Simulation summary

When rock-salt silver bromide is calculated with DD-RSH-CAM with spin-orbit coupling, the calculated bandgap difference (lowest direct − fundamental, DD-RSH-CAM) is 1.50 eV.

When GeSeS (Cc) is calculated with DD-RSH-CAM with spin-orbit coupling, the calculated bandgap difference (lowest direct − fundamental, DD-RSH-CAM) is 0.12 eV.